Q: What does the RPA on formation and cohesion (on r2SCAN's orbitals) give for Y2ScH6 (I4/mmm)?
A: The energy of formation from the elements within the RPA is -0.71 eV atom⁻¹ and the cohesive energy in the random-phase approximation is 3.65 eV atom⁻¹.

Task: estimate the the RPA on formation and cohesion (on r2SCAN's orbitals) result for zeta-phase Ta4C3.
Answer: energy of formation from the elements within the RPA -0.75 eV atom⁻¹ and cohesive energy in the random-phase approximation 8.40 eV atom⁻¹

Q: What does the RPA on formation and cohesion (on r2SCAN's orbitals) give for rhombohedral CaSiF6 (R-3)?
A: The energy of formation from the elements within the RPA is -3.71 eV atom⁻¹ and the cohesive energy in the random-phase approximation is 5.01 eV atom⁻¹.
As measured, CaSiF6 (tetragonal) has a formation enthalpy of -2824 kJ/mol, or -3.659 eV/atom (298.15 K).

Q: What does the RPA on formation and cohesion (on r2SCAN's orbitals) give for rock-salt SnSe (remark: from white Sn)?
A: The energy of formation from the elements within the RPA is -0.45 eV atom⁻¹.
Measurements on SnSe (Pnma) find a formation enthalpy of -21.7 kcal/mol (298 K, hot-zone calorimetry).